First-principles data

## hexagonal gadolinia (P-3m1)
MVS results
largest atomic spin magnetic moment: 6.751 μB

## hexagonal LaCmBr3Cl3 (P-6), 1 + 1 superlattice
PBEsol+U results
largest atomic spin magnetic moment: 6.864 μB